Calculated properties

According to r2SCAN+rVV10, the reaction Mo(cht)(CO)3 → Mo(cht)(CO)2* + CO (Mo(cht)(CO)3 = tricarbonyl(cycloheptatriene)molybdenum) at a full inhibitor layer of (dimethylamino)trimethylsilane (bound by SiMe3(NMe2) + H* → SiC3H9* + C2H7N; 2.7 per nm²) on amorphous Al2O3 with 7.2 OH per nm² (1.11 nm² cell) (remark: not checked against measurements; a spectator ligand has slipped on or left its metal; one patch of a glass that a learned potential made; the slab has a lower form) has a transition-state energy (relative to the separated reactants) of 1.54 eV, an activation barrier (from the adsorbed state) of 2.37 eV, a shift of the transition-state energy by the inhibitor (inhibited less uninhibited surface, each at its best site) of 1.35 eV, a reaction energy (from the separated reactants to the adsorbed products) of 1.21 eV and a reaction energy (from the separated reactants to the separated products) of 1.22 eV.